DFT results

According to r2SCAN on an unrelaxed geometry taken from a crystal, gaseous CuGa2(C5H10O2)2(tBu)4 (C5H10O2 has SMILES CC(C)(C[O-])C[O-]) (from the solid, SG P-1, 3 formula units in the primitive cell, crystallographic disorder modelled as ordered) has an energy of the S = 3/2 state relative to the S = 1/2 state of 421 kJ/mol.